EAM (force field) predicts that CoFe (space group P-6m2) has a Hill shear modulus of 41.62 GPa, a Hill-averaged Young's modulus of 114.7 GPa, a second-order elastic constant C11 of 206.9 GPa, a second-order elastic constant C12 of 162.2 GPa, a second-order elastic constant C13 of 89.12 GPa and a second-order elastic constant C33 of 311.0 GPa.
DFT-PBE gives rock-salt CsBr a V/N of 50.4 Å³ per atom.